Computed values

am-HfO2 with a surface OH concentration of 6.7 per nm², C atom (bonded to 3 H and C) of intact adsorbed BuOH, coverage 0.84 per nm²
functional: r2SCAN on r2SCAN+rVV10 geometries
remark: one small patch, and a learned potential made the glass
atoms-in-molecules (AIM) charge on C in the ground state: -0.01 e
final-state Bader charge of C, including the core-hole charge: -1.09 e
Bader electrons gained by the adsorbate upon core-hole creation (overestimates the charge transfer): 0.09

(101) surface of α-cristobalite SiO2 with a single-silanol density of 4.9 nm⁻², C atom (in a molecule with no bond to the surface; bonded to O and 2 C; one of 2 alike) of intact adsorbed hexafluoroacetylacetone (enol), coverage 0.61 per nm²
functional: r2SCAN on r2SCAN+rVV10 geometries
remark: less sure, as electrons probably drifted into a level that the hole pulls down
final-state Bader charge of C, including the core-hole charge: -0.43 e
Bader electrons gained by the adsorbate upon core-hole creation (overestimates the charge transfer): 0.11

4H-SiC, F_i, 4H polytype, charge -1, atom: C with 4 Si at 1.84 to 1.94 Å and 1 F at 2.29 Å, 2.3 Å from the defect
functional: r²SCAN
QTAIM atomic charge of C in the ground state: -2.70 e
defect-induced change in the Bader charge on carbon: 0.03 e

surface-hydroxylated (0001) α-Al2O3 (areal density of bridging OH = 15.3 nm⁻²), C atom (in C12H30HfN3; bonded to 3 H and C; one of 6 alike) of the adsorbed product of the step O-H* + Hf(NEt2)4 → O-Hf(NEt2)3* + HNEt2, coverage 0.73 per nm²
functional: r2SCAN on r2SCAN+rVV10 geometries
remark: the product may have lower forms
atoms-in-molecules (AIM) charge on C in the ground state: 0.07 e
final-state Bader charge of C, including the core-hole charge: -1.08 e
Bader electrons gained by the adsorbate upon core-hole creation (overestimates the charge transfer): 0.12
range (max − min) of C 1s shifts over like atoms in the initial-state approximation: 0.22 eV

adsorbate-free Mo(110), C atom (bonded to O and Mo; one of 3 alike) of intact adsorbed Mo(CO)6, coverage 0.89 per nm²
functional: r2SCAN on r2SCAN+rVV10 geometries
remark: partly dissociated, with a bond stretched by over 18%
atoms-in-molecules (AIM) charge on C in the ground state: 0.92 e
final-state Bader charge of C, including the core-hole charge: 0.27 e
Bader electrons gained by the adsorbate upon core-hole creation (overestimates the charge transfer): 0.92
range (max − min) of C 1s shifts over like atoms in the initial-state approximation: 0.18 eV

bare Ru(0001), C atom (bonded to H and C, and to 3 Ru of the surface; one of 2 alike) of intact adsorbed C2H2, coverage 0.99 per nm²
functional: r2SCAN on r2SCAN+rVV10 geometries
atoms-in-molecules (AIM) charge on C in the ground state: -0.41 e
final-state Bader charge of C, including the core-hole charge: -1.18 e
Bader electrons gained by the adsorbate upon core-hole creation (overestimates the charge transfer): 0.99

bare Si(100), with buckled dimers (p(2×2)), C atom (bonded to 2 H, C and S) of intact adsorbed BuSH, coverage 0.85 per nm²
functional: r2SCAN on r2SCAN+rVV10 geometries
remark: less sure, as electrons probably drifted into a level that the hole pulls down
final-state Bader charge of C, including the core-hole charge: -1.09 e
Bader electrons gained by the adsorbate upon core-hole creation (overestimates the charge transfer): 0.32

adsorbate-free W(110), C atom (in C6H5CoO; bonded to O and Co, and to 3 W of the surface) of the adsorbed product of the step CoCp(CO)2 → Co(C5H5)(CO)* + CO*, coverage 0.88 per nm²
functional: r2SCAN on r2SCAN+rVV10 geometries
remark: the product may have lower forms
atoms-in-molecules (AIM) charge on C in the ground state: -0.10 e
final-state Bader charge of C, including the core-hole charge: -0.67 e
Bader electrons gained by the adsorbate upon core-hole creation (overestimates the charge transfer): 1.07

adsorbate-free Ir(111), C atom (in CO; bonded to O, and to Ir of the surface; one of 2 alike) of reacted CoCp(CO)2 (split into C5H5Co (on Ir) and 2 × CO (on Ir)), coverage 0.98 per nm²
functional: r2SCAN on r2SCAN+rVV10 geometries
remark: other products may be lower
atoms-in-molecules (AIM) charge on C in the ground state: 0.98 e
final-state Bader charge of C, including the core-hole charge: 0.28 e
Bader electrons gained by the adsorbate upon core-hole creation (overestimates the charge transfer): 1.13

pristine RuAl(110), C atom (bonded to 2 H, N and C; C-N 1.46 Å, C-C 1.52 Å) of intact adsorbed SiH3(NEt2), coverage 1.00 per nm²
functional: r2SCAN on r2SCAN+rVV10 geometries
remark: at best metastable, as a reacted form is lower
atoms-in-molecules (AIM) charge on C in the ground state: 0.44 e
final-state Bader charge of C, including the core-hole charge: -0.72 e
Bader electrons gained by the adsorbate upon core-hole creation (overestimates the charge transfer): 0.38

pristine TiN(100), C atom (bonded to 3 H and N; one of 3 alike) of intact adsorbed NMe3, coverage 0.86 per nm²
functional: r2SCAN on r2SCAN+rVV10 geometries
remark: the hole is probably overscreened in this small cell
final-state Bader charge of C, including the core-hole charge: -0.84 e
Bader electrons gained by the adsorbate upon core-hole creation (overestimates the charge transfer): 0.56